wurtzite GaN (P63mc), As on N's site next to P on N's site, in its lowest form at each charge by hybrid DFT (HSE06) (remark: not checked against measurements) → change in defect formation energy at -1.5% volumetric strain under hydrostatic deformation, charge state 0 599 meV, change in defect formation energy at +1.5% volumetric strain under hydrostatic deformation, charge state 0 -583 meV, change in defect formation energy at -2% biaxial strain in the (001) plane for charge state 0 1166 meV, change in defect formation energy at +2% biaxial strain in the (001) plane for charge state 0 -1115 meV, change in defect formation energy at -1% strain under uniaxial stress along [100] for charge state 0, most favorable orientation 186 meV, change in defect formation energy at +1% strain under uniaxial stress along [100] for charge state 0, most favorable orientation -199 meV
ZrSiO₄ (I4₁/amd), complex formed by a La dopant on a Zr site and a N dopant on an O site, most stable configuration of each charge state by hybrid DFT (HSE06) (remark: the pair may not be bound; not checked against measurements) → formation energy relative to the unstrained crystal at -1.5% hydrostatic volume strain, charge -2, Fermi energy at the valence band edge 458 meV, formation energy relative to the unstrained crystal at +1.5% hydrostatic volume strain, charge -2, Fermi energy at the valence band edge -454 meV, ΔE_form (-2% biaxial strain, (001) plane, q = -2, EF at VBM) 765 meV, ΔE_form (+2% biaxial strain, (001) plane, q = -2, EF at VBM) -690 meV, change in defect formation energy at -1% strain under uniaxial stress along [100] for charge state -2, most favorable orientation, Fermi level at the VBM 172 meV, change in defect formation energy at +1% strain under uniaxial stress along [100] for charge state -2, most favorable orientation, Fermi level at the VBM -174 meV
α-Al₂O₃, complex formed by a Ga dopant on an Al site and a N dopant on an O site, most stable configuration of each charge state by hybrid DFT (HSE06) (remark: not checked against measurements) → formation energy relative to the unstrained crystal at -1.5% hydrostatic volume strain, charge -1, Fermi energy at the valence band edge 148 meV, formation energy relative to the unstrained crystal at +1.5% hydrostatic volume strain, charge -1, Fermi energy at the valence band edge -145 meV, ΔE_form (-2% biaxial strain, (001) plane, q = -1, EF at VBM) 289 meV, ΔE_form (+2% biaxial strain, (001) plane, q = -1, EF at VBM) -486 meV, change in defect formation energy at -1% strain under uniaxial stress along [100] for charge state -1, most favorable orientation, Fermi level at the VBM 39 meV, change in defect formation energy at +1% strain under uniaxial stress along [100] for charge state -1, most favorable orientation, Fermi level at the VBM -96 meV
monoclinic HfO₂, complex formed by a S dopant on an O site and an Y dopant on a Hf site, most stable configuration of each charge state by hybrid DFT (HSE06) (remark: not checked against measurements) → formation energy relative to the unstrained crystal at -1.5% hydrostatic volume strain, charge -1, Fermi energy at the valence band edge 189 meV, formation energy relative to the unstrained crystal at +1.5% hydrostatic volume strain, charge -1, Fermi energy at the valence band edge -196 meV, ΔE_form (-2% biaxial strain, (001) plane, q = -1, EF at VBM) 947 meV, ΔE_form (+2% biaxial strain, (001) plane, q = -1, EF at VBM) -821 meV, strain-induced shift in formation energy for charge state q = -1 with EF at the valence band maximum, uniaxial stress along [100], ε = -1% 76 meV, strain-induced shift in formation energy for charge state q = -1 with EF at the valence band maximum, uniaxial stress along [100], ε = +1% -86 meV
sinoite (Si₂N₂O), Si vacancy, most stable configuration of each charge state by hybrid DFT (HSE06) (remark: a doubtful state; the supercell may bias an open shell's anisotropy; not checked against measurements) → formation energy relative to the unstrained crystal at -1.5% hydrostatic volume strain, charge +1, Fermi energy at the valence band edge -146 meV, formation energy relative to the unstrained crystal at +1.5% hydrostatic volume strain, charge +1, Fermi energy at the valence band edge 136 meV, ΔE_form (-2% biaxial strain, (001) plane, q = +1, EF at VBM) -775 meV, ΔE_form (+2% biaxial strain, (001) plane, q = +1, EF at VBM) 634 meV, strain-induced shift in formation energy for charge state q = +1 with EF at the valence band maximum, uniaxial stress along [100], ε = -1% -39 meV, strain-induced shift in formation energy for charge state q = +1 with EF at the valence band maximum, uniaxial stress along [100], ε = +1% 23 meV
CuAu-type GaInAs₂, complex formed by a Sn dopant on an In site and an In vacancy, alloy with ordered site occupancies, energetically preferred defect structure taken separately for each charge by hybrid DFT (HSE06) (remark: not checked against measurements) → formation energy relative to the unstrained crystal at -1.5% hydrostatic volume strain, charge -1, Fermi energy at the valence band edge -174 meV, formation energy relative to the unstrained crystal at +1.5% hydrostatic volume strain, charge -1, Fermi energy at the valence band edge 151 meV, ΔE_form (-2% biaxial strain, (001) plane, q = -1, EF at VBM) -466 meV, formation energy at -1% strain under uniaxial stress along [100] (tetragonal axes) relative to the unstrained crystal, charge state -1, energetically most favourable orientation, Fermi level at the valence band maximum -189 meV, formation energy at +1% strain under uniaxial stress along [100] (tetragonal axes) relative to the unstrained crystal, charge state -1, energetically most favourable orientation, Fermi level at the valence band maximum 18 meV
monoclinic ZrO₂ (P2₁/c), complex formed by a Ge dopant on a Zr site and a N dopant on an O site, most stable configuration of each charge state by hybrid DFT (HSE06) (remark: not checked against measurements) → formation energy relative to the unstrained crystal at -1.5% hydrostatic volume strain, charge +3, Fermi energy at the valence band edge 29 meV, formation energy relative to the unstrained crystal at +1.5% hydrostatic volume strain, charge +3, Fermi energy at the valence band edge -75 meV, ΔE_form (-2% biaxial strain, (001) plane, q = +3, EF at VBM) -60 meV, ΔE_form (+2% biaxial strain, (001) plane, q = +3, EF at VBM) -210 meV, strain-induced shift in formation energy for charge state q = +3 with EF at the valence band maximum, uniaxial stress along [100], ε = -1% 9 meV, strain-induced shift in formation energy for charge state q = +3 with EF at the valence band maximum, uniaxial stress along [100], ε = +1% -27 meV
rutile SnO₂, Bi dopant on a Sn site, most stable configuration of each charge state by hybrid DFT (HSE06) (remark: the supercell may bias an open shell's anisotropy; not checked against measurements) → change in defect formation energy at -1.5% volumetric strain under hydrostatic deformation, charge state 0 176 meV, change in defect formation energy at +1.5% volumetric strain under hydrostatic deformation, charge state 0 -170 meV, change in defect formation energy at -2% biaxial strain in the (001) plane for charge state 0 236 meV, change in defect formation energy at +2% biaxial strain in the (001) plane for charge state 0 -209 meV, change in defect formation energy at -1% strain under uniaxial stress along [100], charge state 0 22 meV, change in defect formation energy at +1% strain under uniaxial stress along [100], charge state 0 -24 meV
ZrHfO₄ (Pc), complex formed by a N dopant on an O site and a Sc dopant on a Hf site, alloy with ordered site occupancies, energetically preferred defect structure taken separately for each charge by hybrid DFT (HSE06) (remark: not checked against measurements) → formation energy relative to the unstrained crystal at -1.5% hydrostatic volume strain, charge +2, Fermi energy at the valence band edge 73 meV, formation energy relative to the unstrained crystal at +1.5% hydrostatic volume strain, charge +2, Fermi energy at the valence band edge -85 meV, ΔE_form (-2% biaxial strain, (001) plane, q = +2, EF at VBM) 132 meV, ΔE_form (+2% biaxial strain, (001) plane, q = +2, EF at VBM) -194 meV, strain-induced shift in formation energy for charge state q = +2 with EF at the valence band maximum, uniaxial stress along [100], ε = -1% 5 meV, strain-induced shift in formation energy for charge state q = +2 with EF at the valence band maximum, uniaxial stress along [100], ε = +1% -7 meV
4H-SiC, complex formed by an O dopant on a C site and a Ti dopant on a Si site, most stable configuration of each charge state by hybrid DFT (HSE06) (remark: not checked against measurements) → formation energy relative to the unstrained crystal at -1.5% hydrostatic volume strain, charge +2, Fermi energy at the valence band edge 57 meV, formation energy relative to the unstrained crystal at +1.5% hydrostatic volume strain, charge +2, Fermi energy at the valence band edge -56 meV, ΔE_form (-2% biaxial strain, (001) plane, q = +2, EF at VBM) 400 meV, ΔE_form (+2% biaxial strain, (001) plane, q = +2, EF at VBM) -95 meV, change in defect formation energy at -1% strain under uniaxial stress along [100] for charge state +2, most favorable orientation, Fermi level at the VBM 136 meV, change in defect formation energy at +1% strain under uniaxial stress along [100] for charge state +2, most favorable orientation, Fermi level at the VBM -4 meV
GaAs, complex formed by a Sn dopant on a Ga site and a Zn dopant on a Ga site, most stable configuration of each charge state by hybrid DFT (HSE06) → change in defect formation energy at -1.5% volumetric strain under hydrostatic deformation, charge state 0 70 meV, change in defect formation energy at +1.5% volumetric strain under hydrostatic deformation, charge state 0 -68 meV, formation energy relative to the unstrained crystal at -2% biaxial strain in the (001) plane, most stable orientation, defect charge 0 102 meV, formation energy relative to the unstrained crystal at +2% biaxial strain in the (001) plane, most stable orientation, defect charge 0 -109 meV, change in defect formation energy at -1% strain under uniaxial stress along [110] for charge state 0, most favorable orientation 24 meV, change in defect formation energy at +1% strain under uniaxial stress along [110] for charge state 0, most favorable orientation -27 meV
beta-Si₃N₄, complex formed by a B dopant on a Si site and a Hf dopant on a Si site, most stable configuration of each charge state by hybrid DFT (HSE06) (remark: not checked against measurements) → formation energy relative to the unstrained crystal at -1.5% hydrostatic volume strain, charge -1, Fermi energy at the valence band edge 113 meV, formation energy relative to the unstrained crystal at +1.5% hydrostatic volume strain, charge -1, Fermi energy at the valence band edge -117 meV, ΔE_form (-2% biaxial strain, (001) plane, q = -1, EF at VBM) 90 meV, change in defect formation energy at -1% strain under uniaxial stress along [100] for charge state -1, most favorable orientation, Fermi level at the VBM -32 meV, change in defect formation energy at +1% strain under uniaxial stress along [100] for charge state -1, most favorable orientation, Fermi level at the VBM -115 meV